First-principles data

[HISS + transition-state theory with a kT/h prefactor] C DB with three Si nearest neighbours near the interface of SiO₂/4H-SiC, polar faces, 0.8 Å into the 4H-SiC from interface 2, the C face, (000-1), of 4H-SiC against SiO2, total charge 0, reaction: C-F + H2O → C-OH + HF (remark: one path at one site in one model; not checked against measurements): log10 kr (s⁻¹, ZPE-corrected, T = 125 °C) = -37.0, log10 kr (s⁻¹, ZPE-corrected, T = 400 °C) = -16.4